Computed values

With LDA against the same mixture relaxed again, we obtain for Si4N5 (C2/m) (compare: mixture) an energy in LDA above the mixture of its competing phases of 80 meV per atom. Calculations on Be$_2$TaC$_2$ (P$\bar{3}$m1) (compare: mixture) with LDA against the same mixture relaxed again yield an energy in LDA above the mixture of its competing phases of 55 meV per atom. With LDA against the same mixture relaxed again, we obtain for Nb$_4$Ti$_2$CaN$_{10}$ (Cm) (compare: mixture) an energy in LDA above the mixture of its competing phases of 81 meV per atom. With LDA against the same mixture, we obtain for FeTbSi (P4/nmm) (compare: mixture) an energy in LDA above the mixture of its competing phases of -97 meV per atom. Calculations on Ta$_4$CN$_3$ (P6$_3$/mmc) (compare: mixture) with LDA against the same mixture relaxed again yield an energy in LDA above the mixture of its competing phases of 24 meV per atom. With LDA against the same mixture relaxed again, we obtain for Ba$_9$Ge$_3$N$_{10}$ (P6$_3$/m) (compare: mixture) an energy in LDA above the mixture of its competing phases of 76 meV per atom. With LDA against the same mixture relaxed again, we obtain for LaCs$_3$F$_6$ (Ia$\bar{3}$) (compare: mixture) an energy in LDA above the mixture of its competing phases of 65 meV per atom. Calculations on Zr$_9$N$_{11}$ (P2/m) (compare: mixture) with LDA against the same mixture relaxed again yield an energy in LDA above the mixture of its competing phases of 102 meV per atom. Calculations on Ta3In2C2 (P-3m1) (compare: mixture) with LDA against the same mixture relaxed again yield an energy in LDA above the mixture of its competing phases of 16 meV per atom. Calculations on Ba$_5$K$_2$F$_{12}$ (R$\bar{3}$m) (compare: mixture) with LDA against the same mixture relaxed again yield an energy in LDA above the mixture of its competing phases of 27 meV per atom. Calculations on Tl2Ag2HfTe4 (P42/mcm) (compare: mixture) with LDA against the same mixture relaxed again yield an energy in LDA above the mixture of its competing phases of 59 meV per atom. Calculations on Al$_2$ZrGe (I4/mmm) (compare: mixture) with LDA against the same mixture relaxed again yield an energy in LDA above the mixture of its competing phases of 10 meV per atom. With LDA against the same mixture relaxed again, we obtain for Al$_3$Co$_3$La (P4/nmm) (compare: mixture) an energy in LDA above the mixture of its competing phases of 45 meV per atom. With LDA against the same mixture relaxed again, we obtain for Ta6W5Sn2 (P4/mmm) (compare: mixture) an energy in LDA above the mixture of its competing phases of 25 meV per atom. Calculations on Y6Nb3C8 (P-31m) (compare: mixture) with LDA against the same mixture relaxed again yield an energy in LDA above the mixture of its competing phases of 67 meV per atom. Calculations on Ru$_5$Si (P$\bar{6}$2m) (compare: mixture) with LDA against the same mixture relaxed again yield an energy in LDA above the mixture of its competing phases of 192 meV per atom.